- Au3Sn2Bi2(110) surface (space group C2/m, No. 12), thickness t = 12.1 Å: BEEF-vdW (remark: doubtful: it includes the strain energy of another functional's geometry) surface energy γ 0.47 J m⁻²
- FePd8Ni2 (space group C2/m, No. 12): DFT-r2SCAN mean bond length at the Ni site for 12-fold coordination 2.690 Å